Calculated properties

tetragonal Mg3S4Sc in I4/mmm, tetragonal was studied in DFT (r2SCAN), where its states at the Fermi level equals 0.31 per eV per atom.
La2ScRh4Sb3 in P-4m2 was studied in DFT (r2SCAN), where its quadrupole coupling size (Sc) equals 18.1 MHz and its highest NQR line (Sc) equals 3.89 MHz.
tetragonal HfLaPt in P4/nmm, tetragonal was studied in DFT (r2SCAN), where its volume equals 25.4 Å³ per atom.
orthorhombic Y(HSeO3)(SeO3)·2H2O in P212121, orthorhombic was studied in r²SCAN+rVV10, where its mean electron effective mass equals 5.70 electron masses.
Within DFT (r2SCAN), cubic CrFe4Ir in F-43m, cubic is found to have a nearest neighbours (Fe–Fe) of 2.37 Å, a nearest neighbours (Fe–Ir) of 2.78 Å and a nearest neighbours (Cr–Fe) of 2.79 Å.
monoclinic Cl6K2NaRu in C2/m, monoclinic was studied in hybrid DFT (HSE06), where its sizes of the largest moments within atomic spheres (Ru) equals 0.77 μB.
tetragonal FeGa2MnRu4 in P4/mmm, tetragonal was studied in DFT (r2SCAN), where its elastic constant (C11) equals 422 GPa, its elastic constant (C12) equals 99.5 GPa, its elastic constant (C13) equals 172 GPa, its elastic constant (C33) equals 347 GPa, its elastic constant (C44) equals 157 GPa and its elastic constant (C66) equals 88.1 GPa.
K2MgSnCl6 in P21/c was studied in r²SCAN+rVV10, where its field gradient Vzz (K) equals -0.83 ×10²¹ V/m², its field gradient's asymmetry (K) equals 0.21, its quadrupole coupling size (K) equals 1.21 MHz, its highest NQR line (K) equals 0.612 MHz, its field gradient Vzz (Mg) equals 0.178 ×10²¹ V/m² and its field gradient's asymmetry (Mg) equals 0.90.
hexagonal Ca3Mn(SO4)2(OH)6·3H2O in P63/mmc, hexagonal was studied in r²SCAN+U, where its hole mass (in the ab plane) equals 3.6 m_e.
Within DFT (r2SCAN), monoclinic Cu2Sc2Zn3 in C2/m, monoclinic is found to have a unscreened plasma energy of free electrons of 3.85 eV, a least unscreened plasma energy over polarisations of 2.99 eV, a lowest plasmon of 13.19 eV, a plasmonic quality −ε1/ε2 at 633 nm of 0.45, a sunlight absorbed by an opaque piece of 36 % and a daylight through a 10 nm film of 30 %.
Co2O3F in Cmce was studied in r²SCAN+U, where its shear modulus equals 92.2 GPa, its Young's modulus equals 239 GPa, its Poisson ratio equals 0.29, its density equals 5.24 g/cm³, its hydrostatic bulk modulus equals 191 GPa and its universal anisotropy index equals 0.81.
Within DFT (r2SCAN), trigonal Nb2O6Sr in P-31m, trigonal is found to have an elastic constant (C11) of 240 GPa, an elastic constant (C12) of 132 GPa, an elastic constant (C13) of 53.9 GPa, an elastic constant (C33) of 98.9 GPa, an elastic constant (C44) of 37.5 GPa and an elastic constant (C15) of 18.3 GPa.